First-principles data

1. aluminum nitride (AlN), (Sc(Al) + Ca(Al)) complex, charge +1, spin 1, about Cs symmetry, nucleus: Al with 4 N at 1.85 to 1.91 Å, 1.91 Å from the atom with the most spin, mean of 2 alike: DFT-HSE06 (remark: the isotropic part lacks core polarization) isotropic ²⁷Al hyperfine coupling a -13.9 MHz, axial ²⁷Al hyperfine coupling b (A∥ = a + 2b) 0.38 MHz
2. α-Al2O3 in R-3c, Ca on Al's site next to Cl on O's site, charge +1, spin 1/2, about C1 symmetry, nucleus: Al with 6 O at 1.85 to 1.97 Å, 1.87 Å from the atom with the most spin: DD-PBE0 on HSE06 geometries (remark: the isotropic part lacks core polarization) isotropic ²⁷Al hyperfine coupling a -12.7 MHz, axial ²⁷Al hyperfine coupling b (A∥ = a + 2b) 0.78 MHz